r2SCAN+rVV10 run on β-NaFeO2-type MgSnN₂, (210) surface finished: surface energy = 2.04 J/m^2
r2SCAN run on ZnSnAsP [I212121], (101) surface finished: surface energy = 0.71 J/m^2
r2SCAN run on NaFe₄Sb₁₂ skutterudite, (110) surface finished: surface energy = 0.75 J/m^2
r2SCAN run on TaRu₃ [#221], (110) surface finished: surface energy = 2.80 J/m^2
r2SCAN run on La₂Cu₂Sn [#65], (010) surface finished: surface energy = 1.08 J/m^2
r2SCAN+rVV10 run on tetragonal BaZn₂As₂, (103) surface finished: surface energy = 0.62 J/m^2
r2SCAN run on Zn₂Si₂AsP₃ [#5], (001) surface finished: surface energy = 1.01 J/m^2
r2SCAN+U run on MnSb₂O₆ [#150], (11-21) surface (remark: may be polar) finished: surface energy = 1.26 J/m^2
r2SCAN run on CaCd₂P₂ [#164], (20-21) surface finished: surface energy = 0.69 J/m^2
r2SCAN run on Zr₂Se₃ [#148], (2-1-13) surface finished: surface energy = 0.51 J/m^2
r2SCAN run on Ce5Ti2O12 [C2/m], (11-1) surface finished: surface energy = 0.92 J/m^2
r2SCAN run on YPd₂Al₃ [#191], (30-31) surface finished: surface energy = 1.62 J/m^2
r2SCAN+rVV10 run on In₃AsSe₃ [#8], (100) surface (remark: may be polar) finished: surface energy = 0.62 J/m^2
r2SCAN+rVV10 run on Ca₄Al₂Si₂O₁₁ [#5], (20-1) surface finished: surface energy = 1.22 J/m^2
r2SCAN+rVV10 run on half-Heusler TiFeSb, (210) surface finished: surface energy = 1.87 J/m^2
r2SCAN run on La₂Ti₂O₇ [#12], (132) surface (remark: perhaps lowered by a distortion) finished: surface energy = 0.84 J/m^2
r2SCAN+rVV10 run on CaGeN2 [I-42d], (101) surface finished: surface energy = 1.80 J/m^2
r2SCAN run on MgAg₆Cd [#25], (012) surface finished: surface energy = 0.97 J/m^2
r2SCAN+rVV10 run on Ag₂HgSnTeS₃ [#8], (11-1) surface (remark: perhaps lowered by a distortion) finished: surface energy = 0.43 J/m^2
r2SCAN run on monoclinic Sr₂CaWO₆, (10-2) surface finished: surface energy = 1.20 J/m^2
r2SCAN run on PdSnAs [#14], (010) surface finished: surface energy = 0.93 J/m^2
r2SCAN run on HoFeCo [Imma], (001) surface finished: surface energy = 1.82 J/m^2
r2SCAN run on MnPd5 [P-62m], (10-10) surface finished: surface energy = 1.75 J/m^2
r2SCAN+rVV10 run on Hg₂In₅Te₂ [#64], (111) surface finished: surface energy = 0.46 J/m^2
r2SCAN run on CuSn₂As₃ [#9], (010) surface finished: surface energy = 0.64 J/m^2
r2SCAN run on Al₄AsP₃ [#215], (100) surface finished: surface energy = 1.45 J/m^2
r2SCAN+rVV10 run on NaTlS₃ [#36], (111) surface finished: surface energy = 0.28 J/m^2
r2SCAN run on Zr₃Co₂In₃ [#189], (10-10) surface finished: surface energy = 1.51 J/m^2
r2SCAN+rVV10 run on Ag2CdSnTe4 [I-4], (110) surface (remark: may be polar) finished: surface energy = 0.44 J/m^2
r2SCAN run on alpha-PbBiVO₅, (100) surface finished: surface energy = 0.32 J/m^2
r2SCAN run on Cu2HgSiTe3S [Cm], (001) surface finished: surface energy = 0.30 J/m^2
r2SCAN run on Mg₃CdO₄ [#31], (210) surface finished: surface energy = 1.31 J/m^2